Calculated properties

Calculations on Hf2CoSi2 (C2/m, #12) with PET-OMat-S (machine-learned potential) yield a B0 of 167 GPa.
Calculations on TaW3Mo2 (P4/mmm) with MACE-MPA-0 (machine-learned potential) yield a B0 of 335 GPa.